{"compound": "diamond-cubic Ge", "system": "(C_Ge + V_Ge) complex, at the measured lattice, charge -3, C3v symmetry, local vibrational mode: the only one, 2-fold degenerate", "method": "r2SCAN meta-GGA", "remark": "a nearby empty level may soften the modes too much", "harmonic isotope shift ν(¹³C) − ν(¹²C) for substitution of the defect C atom [cm^-1]": -23.2}
{"compound": "A-type La2O3", "system": "Fe_La, spin magnetic moments of 6 and 5 μB in charge states +1 and 0, respectively", "method": "r2SCAN meta-GGA", "remark": "the spin is unsure; from an extrapolated curve; such values missed their lab check", "Franck–Condon relaxation energy in charge state +1 after a vertical transition from charge state 0 [eV]": 0.71, "HR factor, q = +1, starting at the q = 0 geometry": 28}
{"compound": "Sr and Hf co-doped wurtzite AlN (12.5% and 12.5% of cation sites, respectively)", "system": "σ = 0, single SQS configuration, Al36Sr6Hf6N48", "method": "DFT (PBEsol)", "remark": "not checked against measurements", "unit-cell dimension a [angstrom]": 3.277, "lattice parameter c [angstrom]": 5.159}
{"compound": "beta-SiC", "system": "(N_C + V_Si) complex, 3C polytype, charge -1, spin 1, about C3v symmetry, nucleus: Si with 4 C at 1.83 to 1.91 Å, 1.83 Å from the atom with the most spin, mean of 6 alike", "method": "PBEsol on HSE06 geometries", "∫(ρ↑ − ρ↓) dV over the atom's Voronoi cell [electrons]": 0.014}
{"compound": "WC", "space_group": "P-6m2", "system": "diffusion of interstitial Sn", "method": "r2SCAN meta-GGA", "remark": "not checked against measurements", "barrier to migration parallel to the (001) plane [eV]": 2.52, "highest saddle-point energy along the Sn diffusion path relative to bulk Sn [eV]": 16.58}
{"compound": "gaseous Al(OAc)", "system": "name: (acetato)aluminium", "method": "G0W0@ωB97X-D3(BJ)//ωB97X-D3(BJ)", "remark": "not checked against measurements", "vertical ionization energy from occupied level 2 (counted from the HOMO, degenerate levels as one) [eV]": 11.9, "vertical ionization energy from occupied level 3 (counted from the HOMO, degenerate levels as one) [eV]": 13.5, "vertical ionization energy from occupied level 4 (counted from the HOMO, degenerate levels as one) [eV]": 14.5, "vertical ionization energy from occupied level 5 (counted from the HOMO, degenerate levels as one) [eV]": 15.0, "vertical ionization energy from occupied level 6 (counted from the HOMO, degenerate levels as one) [eV]": 16.7, "vertical ionization energy from occupied level 7 (counted from the HOMO, degenerate levels as one) [eV]": 17.0}
{"compound": "Zn-Zr codoped zincblende Al0.75Sc0.25N with 8.33% and 8.33% of the cations replaced, respectively", "system": "σ = 0, single SQS configuration, Al28Sc12Zr4Zn4N48", "method": "r2SCAN+rVV10", "V/N_cation [Å3]": 23.67}
{"compound": "isolated Ta_ad on Au(111) (biaxial tension, ε = 1.5%)", "method": "transition-state theory on RPBE", "remark": "not checked against measurements; the adatom is metastable, as it's lower once it enters or rearranges the surface; the prefactor is assumed, and may be tenfold off; only a scale, as the barrier is under 3 kT", "Γ_hop per path in the easiest direction at 250 °C [s⁻¹]": 1e+12, "Γ_hop per path in the easiest direction at 400 °C [s⁻¹]": 2.3e+12}
{"compound": "aqueous conversion of [WO2(C2H2O3)(OH)]⁻ (distorted square pyramidal, singlet, ligand bound by 1 alcohol O and 1 carboxyl O) to [WO(C2H2O3)(OH)3]⁻ (octahedral, singlet, ligand bound by 1 alcohol O and 1 carboxyl O)", "system": "balanced by liquid water; ligand, in any protonation state: glycolate", "method": "LC-ωPBE-D3(BJ)/SMD//B3LYP-D4 with no outer waters", "remark": "not checked against measurements", "standard free energy change ΔG° at 25 °C [kJ mol⁻¹]": 22.9}
{"compound": "zinc-blende GaSb", "space_group": "F-43m", "system": "interstitial Mg, charge +2, no free-carrier scattering", "method": "r2SCAN + T-matrix and Boltzmann transport", "remark": "this method missed its lab check on dopants that give free carriers; the defect's scattering is probably a little low", "κ_lat(300 K) at a defect concentration of 1×10¹⁷ cm⁻³ [W/(m·K)]": 36.2, "kL (300 K, defect conc. 1e18 cm⁻³) [W/(m·K)]": 36.1, "kL (300 K, defect conc. 1e19 cm⁻³) [W/(m·K)]": 35.1, "κ_latt(300 K) at a defect concentration of 1×10²⁰ cm⁻³ [W/(m·K)]": 28.8, "κph (T = 300 K, n_def = 1 × 10²¹ cm⁻³) [W/(m·K)]": 15.7}
{"compound": "GaAl7N8", "space_group": "Cm", "system": "Ce on Al's site, an ordered alloy, on the 4b site with 4 N neighbours at a mean 1.89 Å", "method": "DD-RSH-CAM", "remark": "less sure for a partly filled d or f shell; not checked against measurements", "donor level (+/0) above Ev [eV]": 3.22, "donor ionization energy (+/0) [eV]": 2.77}
{"compound": "the aqueous reaction S(O)2(OH)(OOH) + SiH(OH)(GeH3)2 → H2SO4 + SiH(OH)(GeH3)(OGeH3)", "system": "undissociated molecules at 1 mol/L in pure water, no explicit solvent", "method": "LC-ωPBE-D3(BJ)/SMD//B3LYP-D4", "remark": "checked against only a few measurements", "reaction free energy at 25 °C [kJ mol⁻¹]": -474.9}